We ran PBEsol on tetragonal Co2CsP2 (space group I4/mmm) (+0.8% uniaxial strain parallel to [001]) and found that its wavenumber of the lowest-lying optical phonon at the Brillouin zone centre (negative if imaginary) is 73.64 1/cm. When orthorhombic AlGaPSb (space group Pmm2) (ε_biax = +2% in the (010) plane) is calculated with r2SCAN (remark: without LO-TO splitting), the ω_max(Γ) is 389 1/cm. We ran optPBE-vdW on triclinic Ag2S3SeSiSr (space group P1) and found that its formation energy per atom is -0.93 eV atom⁻¹. When rhombohedral scandium(III) selenide (space group R-3m) is calculated with LDA, the wavenumber of the lowest-lying optical phonon at the Brillouin zone centre (negative if imaginary) is 69.33 1/cm, the average ε∞ is 10.35 and the static refractive index n(0) averaged over directions is 3.216. We ran r2SCAN on trigonal NTi6 (space group P-31m) (+1.5% (0001) biaxial strain, out-of-plane dimension fixed) (remark: without LO-TO splitting) and found that its ω_max(Γ) is 536 1/cm. We ran vdW-DF2 on monoclinic MoNbW4 (space group C2/m) (+3% uniaxial strain parallel to [010]) and found that its cell volume per atom is 17.5 Å³ per atom. We ran PBEsol on tetragonal Ag3Br3INa (space group P4/mmm) and found that its formation energy per atom is -0.65 eV atom⁻¹. When trigonal CN2Ta6 (space group P-31m) is calculated with HSE06, the formation energy per atom is -0.94 eV atom⁻¹. When orthorhombic As3Mg2Na4SbZn2 (space group Fmm2) is calculated with HSE06, the ρ is 3.716 g/cm3, the average nearest-neighbour interatomic distance is 2.780 Å, the cell parameter a is 9.153 Å, the cell length b is 9.273 Å, the lattice constant c is 13.01 Å and the average distance from As to its 8 nearest neighbors is 2.796 Å. When monoclinic AsISe (space group P2_1/m) is calculated with MACE-MPA-0+D3(BJ) (machine-learned potential), the formation energy per atom is -0.37 eV atom⁻¹. We ran HSE12s on Mn2N (space group P63/mmc) (+2.4% biaxial strain in the (0001) plane) and found that its calculated band gap is 0.00 eV. When orthorhombic CLaNi2Sb (space group Cmcm) is calculated with PBEsol, the formation energy per atom is -0.35 eV atom⁻¹. We ran r2SCAN on HfFeIrZn (space group F-43m) (on the lattice of TiFeIrZn) (remark: doubtful: the run may have ended in a false, metastable or unconverged electronic or spin state) and found that its net magnetization is 0.24 μ_B/atom. When tetragonal Au4Sc3Zr (space group I4mm) is calculated with rev-vdW-DF2 (remark: doubtful: it includes the strain energy of another functional's geometry), the formation energy per atom is -0.62 eV atom⁻¹. When rhombohedral Pb4Se2SnTe3 (space group R3m) is calculated with r2SCAN, the formation energy per atom is -0.52 eV atom⁻¹. We ran HSE06 on rhombohedral Cd2HgS5Zn2 (space group R3m) and found that its electron effective mass is 0.16 m0.